Calculated properties

crystal, symmetry, case, theory, result
GaSb, F-43m, "in shear on (111) along [1-10], other stresses relaxed", PBEsol, true stress in shear at 21% strain 3.69 GPa; true stress in shear at 24.5% strain 3.72 GPa; true stress in shear at 28% strain 3.62 GPa
gallium monoarsenide (GaAs), No. 216, "ordered alloy formed by replacing 1 out of every 8 Ga atoms with Ge, charge-neutral Ga₇GeAs₈ cell with F4̄3m symmetry, sheared on the (111) plane in the [112̄] direction, remaining stresses relaxed to zero", RPBE, true stress in shear at 21% strain 3.50 GPa; true stress in shear at 24.5% strain 3.86 GPa; true stress in shear at 28% strain 4.14 GPa; true stress in shear at 31.5% strain 4.36 GPa; true stress in shear at 35% strain 4.51 GPa; true stress in shear at 38.5% strain 4.55 GPa
ZrAl3, I4/mmm, "D023 structure, in shear on (010) along [100], other stresses relaxed", PBEsol, true stress in shear at 21% strain 16.5 GPa; true stress in shear at 24.5% strain 17.2 GPa; true stress in shear at 28% strain 17.1 GPa; true stress in shear at 31.5% strain 15.6 GPa